{"formula": "Cu2MnSn", "sg": "No. 225", "case": "(211) surface plane", "xc": "r2SCAN meta-GGA", "vacuum work function [eV]": 4.32}
{"formula": "MnGaGe", "sg": "No. 129", "case": "(001) surface plane", "xc": "r2SCAN meta-GGA", "vacuum work function [eV]": 4.78}
{"formula": "TbB2C2", "sg": "No. 127", "case": "(112) surface plane", "xc": "r2SCAN meta-GGA", "vacuum work function [eV]": 2.58}
{"formula": "rock-salt InN", "sg": "Fm-3m", "case": "(100) surface", "xc": "r2SCAN meta-GGA", "vacuum work function [eV]": 4.30}
{"formula": "LaAgIn5", "sg": "No. 123", "case": "(112) surface plane", "xc": "DFT (PBEsol)", "vacuum work function [eV]": 3.92}
{"formula": "TbMn4Al8", "sg": "No. 139", "case": "(001) surface plane", "xc": "r2SCAN meta-GGA", "vacuum work function [eV]": 3.59}
{"formula": "La2Ni2Cd3", "sg": "No. 65", "case": "(010) surface plane, spin-restricted", "xc": "r2SCAN meta-GGA", "vacuum work function [eV]": 3.54}
{"formula": "Dy2Tl", "sg": "Pmmn", "case": "(121) surface", "xc": "r2SCAN meta-GGA", "vacuum work function [eV]": 3.52}